Calculated properties

Within r²SCAN, the point defect V(Te)^{0} in La8Bi4SbTe3 in R-3m (32-atom supercell, elemental reference states) is found to have a formation energy E_f of 4.7 eV.